DFT results

## Zn3CoN [P4/mmm], -2% uniaxial strain along [001]
PBEsol+DMFT results
largest persistent d-electron local moment in the paramagnet: 0.346 μB
maximum instantaneous local moment of a d shell: 1.448 μB
quasi-particle mass in units of the bare band mass: 1.502